formula; symmetry; system; functional; remark; result
hexagonal Mg₃BN₃; P6₃/m, no. 176; -; WC; doubtful: it includes the strain energy of another functional's geometry; energy of formation -0.95 eV per atom
monoclinic NbTe₄; C2/c, no. 15; In(Nb) center, 1 out of 6; r²SCAN; -; substitution energy 2.17 eV
MnFe6Pt2Ni; P4mm; -; PBEsol+DMFT; -; "largest lasting moment of a d shell in the paramagnet 2.494 μB; largest instantaneous moment of a d shell 2.748 μB"
tetragonal TaCo₄Al₃ (100) surface; I4/mmm, no. 139; 8.2 Å slab; r²SCAN; -; "density of states within about 0.2 eV of the Fermi level 0.428 states/eV per atom; spin polarisation near the Fermi level 11.90 %; largest spin moment on one atom 1.158 μB"